DFT results

At the transition-state theory on r2SCAN+rVV10 level, the reaction Si-O + H2O → Si-OH + H-O of one molecule with one Si-O bond in MgSiO3 glass (at one 1.62 Å bond picked as typical, with the attacked Si bonded to 4 O, and the leaving O to 1 Si and 2 Mg at angles of 98° and 130° to the bond) (remark: not checked against measurements; a learned potential made the glass; other bonds change too; the search is unsure in glasses with a metal; rough, as the saddle's unstable mode wasn't resolved; the attacked bond doesn't fully break; no tunnelling or back reaction) shows a log10 of the number of reactions per bond per second at 400 °C when equilibrated with the gas at 1 bar of -8.8 and a log10 of the number of reactions per bond per second at 900 °C when equilibrated with the gas at 1 bar of -3.0.
According to transition-state theory on r2SCAN+rVV10, the reaction Hf-O + NH3 → Hf-NH2 + H-O of one molecule with one Hf-O bond in HfO2 glass (at one 3.55 Å bond picked for a low transition state, with the attacked Hf bonded to 6 O, and the leaving O to 3 Hf at angles of 85°, 95° and 126° to the bond) (remark: not checked against measurements; a learned potential made the glass; other bonds change too; the search is unsure in glasses with a metal; the attacked bond doesn't fully break; counted from a lower form of the glass; no tunnelling or back reaction) has a log10 of the number of reactions per bond per second at 400 °C when equilibrated with the gas at 1 bar of 0.1 and a log10 of the number of reactions per bond per second at 900 °C when equilibrated with the gas at 1 bar of 2.1.